DFT results

1. Ca2Al4SeS7 in Pm, no. 6: HSE (remark: doubtful: it includes the strain energy of another functional's geometry) formation energy referenced to the Cccm phases of CaAl2Se4 and CaAl2S4 4.430 meV per atom